Compound, Case, Method, Magnetic moment [μB per atom]
CuAl2-type Fe2B, "(101) surface, 6.4 Å film", DFT (LDA), 1.4